Simulation summary

InAlNSb in R3m, V_N^× defect, 28 atoms per supercell, pure elements as reference by MACE-MPA-0 (machine-learned potential) => defect formation energy 0.79 eV
Mg2Zn2S3Se in Pmm2 by r2SCAN => mean electron mass 0.22 electron masses